Computed values

## (010)-oriented Tb2Te3 surface (Fddd)
r2SCAN+rVV10 results
remark: 4f levels left out
semi-local DFT electron affinity (EA): 4.37 eV
ionization potential (semilocal DFT): 5.15 eV

## BiGa26N27 (Fm-3m)
r2SCANh results
ρ: 7.69 g/cm3
decomposition energy (negative if stable): 542 meV/atom